DFT results

Ta6MnSn2 (P-62m) was studied in r²SCAN, where its electrons per atom (filled shells, Sn 5p) equals 3.0 and its band centre from the Fermi level (filled shells, Sn 5p) equals -3.83 eV.

Within r²SCAN, ScHf2Si2 (P4/mbm) is found to have an electrons per atom (filled shells, Sc 3d) of 1.9, a band centre from the Fermi level (filled shells, Sc 3d) of -1.45 eV, an electrons per atom (filled shells, Hf 5d) of 3.2, a band centre from the Fermi level (filled shells, Hf 5d) of -2.12 eV, an electrons per atom (filled shells, Si 3p) of 3.0 and a band centre from the Fermi level (filled shells, Si 3p) of -3.16 eV.